Crystal & Symmetry & Theory & Result \\
\hline
C18H28FeN14O2Se2 & P-1 & r²SCAN+rVV10 shifted to the HSE06 gap & refractive index n for 589 nm light polarised at 39° to the c axis 1.70; index of refraction at 589 nm along a principal axis tilted 52° from a 1.75; refractive index at 589 nm in a direction 21° from the b axis 1.95 \\
CuC10O2N2H8S2 & P-1 & r²SCAN+rVV10 & first-order pressure coefficient of the electronic gap -70.8 meV/GPa; computed band gap volume deformation potential 0.97 eV; computed derivative of the smallest direct gap with respect to ln V 0.59 eV; K 13.7 GPa \\